1. C* on Al/Cu-terminated η2-CuAl(001) (b < c < a), 1.23 nm² of surface per periodic cell: r2SCAN+rVV10//rev-vdW-DF2 (remark: not checked against measurements; the surface itself rearranges; lies above a mixture of thinner and denser layers in rev-vdW-DF2) adsorbate formation energy averaged over the layer, 2.4 nm⁻², with chemical potentials set by CH₄(g) and H₂(g) 2.69 eV, adsorbate formation energy averaged over the layer, 4.1 nm⁻², with chemical potentials set by CH₄(g) and H₂(g) 2.68 eV, adsorbate formation energy averaged over the layer, 6.5 nm⁻², with chemical potentials set by CH₄(g) and H₂(g) 2.59 eV, adsorbate formation energy averaged over the layer, 8.9 nm⁻², with chemical potentials set by CH₄(g) and H₂(g) 2.63 eV